AgBa2CuF12 (C2/m) by r²SCAN → theoretical density 4.932 g/cm3, nearest-neighbor distance averaged over all atoms 2.007 Å, length of lattice vector a 10.31 Å, cell length b 7.479 Å, c lattice constant 6.427 Å, cell angle beta (conventional cell) 113.7 degrees